Simulation summary

Task: estimate the DFT-HSE06 result for (H3O)Cd(HCl)Cl2F (space group C2/m).
Answer: computed E_gap 3.95 eV

Q: What does DFT-HSE06 give for PbTiO4 (space group Cmmm)?
A: The computed E_gap is 2.36 eV.

Q: What does DFT-HSE06 give for In8As7PS32 (space group P-4)?
A: The computed E_gap is 2.96 eV.

Task: estimate the DFT-HSE06 result for ZnAl2TiN4 (space group Pc).
Answer: computed E_gap 4.31 eV

Q: What does HSE06+D3 give for TlPbHgIn5(OH)16F8 (space group P-1)?
A: The computed E_gap is 2.74 eV.

Q: What does DFT-HSE06 give for Li7CuF8 (space group Fm-3m)?
A: The computed E_gap is 4.58 eV.

Q: What does DFT-HSE06 give for Zn2TiO4 (zinc orthotitanate) (space group I-42d)?
A: The computed E_gap is 5.02 eV.
Measurements on Zn2TiO4 (cubic inverse spinel, Fd-3m) find an optical gap of 3.56 eV (direct Tauc plot, phase assigned within multiphase powder, diffuse reflectance Tauc plot).

Task: estimate the DFT-HSE06 result for Ca5Si2N6 (space group C2/m).
Answer: computed E_gap 3.45 eV

Task: estimate the an optimally tuned hybrid with spin-orbit coupling result for CrVO4-type InPO4 (space group Cmcm).
Answer: computed E_gap 6.18 eV
As measured, InPO4 (Cmcm) has a band gap of 4.5 eV (orthorhombic).

Q: What does DFT-HSE06 give for Mn11GaGe11BO36 (space group P1)?
A: The computed E_gap is 2.59 eV.

Task: estimate the G0W0 with spin-orbit coupling result for RbCdSF (space group P63mc).
Answer: computed E_gap 3.70 eV

Q: What does DFT-HSE06 give for RhSnCl5 (space group P212121)?
A: The computed E_gap is 3.26 eV.

Task: estimate the DFT-HSE06 result for BaCaZr2O6 (space group Pmn21).
Answer: computed E_gap 5.33 eV

Q: What does DFT-HSE06 give for Cd2ScTaO6 (space group P21/c)?
A: The computed E_gap is 4.23 eV.

Task: estimate the HSEsol result for Cd15Zn16AlPTe31 (space group P1).
Answer: computed E_gap 1.76 eV

Q: What does DFT-HSE06 give for orthorhombic perovskite YGaO3?
A: The computed E_gap is 5.82 eV.